Crystal; Symmetry; Functional; Enthalpy of formation [eV/atom]
KGeP; #186; r²SCAN; -0.38
NiSbAs; #198; r²SCAN; -0.20
Rh2FeSn intermetallic; #139; OFR2; -0.29
Mo2Ga2C; P63/mmc; r²SCAN; -0.15